{"compound": "Sc6C2NS3", "space_group": "C2/m", "method": "r2SCAN meta-GGA", "remark": "metallic, and in good metals electrons carry most of the heat", "Pugh ratio (K/G)": 1.36, "longitudinal sound velocity vL [km s⁻¹]": 8.54, "sound velocity vT (shear mode) [km s⁻¹]": 5.21, "average sound velocity [km s⁻¹]": 5.75, "TD [K]": 696, "minimum phonon thermal conductivity [W/m-K]": 1.7}
{"compound": "Sc₄YLa₃O₁₂", "space_group": "Pm, monoclinic", "method": "r2SCAN meta-GGA", "Pugh ratio (K/G)": 1.98, "longitudinal sound velocity vL [km s⁻¹]": 7.14, "sound velocity vT (shear mode) [km s⁻¹]": 3.92, "average sound velocity [km s⁻¹]": 4.37, "TD [K]": 553, "minimum phonon thermal conductivity [W/m-K]": 1.5}
{"compound": "Ca4La2Bi3O2", "space_group": "I4/mmm", "method": "r²SCAN+rVV10", "remark": "metallic, and in good metals electrons carry most of the heat", "Pugh ratio (K/G)": 1.58, "longitudinal sound velocity vL [km s⁻¹]": 4.03, "sound velocity vT (shear mode) [km s⁻¹]": 2.36, "average sound velocity [km s⁻¹]": 2.61, "TD [K]": 260, "minimum phonon thermal conductivity [W/m-K]": 0.54}
{"compound": "sulvanite-type VCu₃Se₄", "method": "r2SCAN meta-GGA", "Pugh ratio (K/G)": 1.68, "longitudinal sound velocity vL [km s⁻¹]": 3.65, "sound velocity vT (shear mode) [km s⁻¹]": 2.10, "average sound velocity [km s⁻¹]": 2.34, "TD [K]": 249, "minimum phonon thermal conductivity [W/m-K]": 0.56}